DFT results

orthorhombic ScPtAl (space group Pnma), neutral Sc-on-Pt antisite defect (Sc_Pt), 24-atom simulation cell, with respect to the elemental phases
functional: HSE06 hybrid DFT
remark: doubtful: it includes the strain energy of another functional's geometry
formation energy E_f: 4.71 eV

monoclinic Ga4Al4NP7 (space group Cm), neutral Ga-on-P antisite defect (Ga_P) (site 3 of 7), 32-atom simulation cell, with respect to the elemental phases
functional: MACE-MPA-0 (machine-learned potential)
formation energy E_f: 2.02 eV

monoclinic MoReS3Se (space group Cm), neutral Mo-on-Re antisite defect (Mo_Re) (next to 6 S), 24-atom simulation cell, with respect to the elemental phases
functional: HSE06+D3(BJ)
remark: doubtful: it includes the strain energy of another functional's geometry
formation energy E_f: -1.84 eV

monoclinic HfTiV8Si6 (space group C2), neutral Hf-on-vanadium antisite defect (Hf_V), 32-atom simulation cell, with respect to the elemental phases
functional: r2SCAN meta-GGA
formation energy E_f: 0.26 eV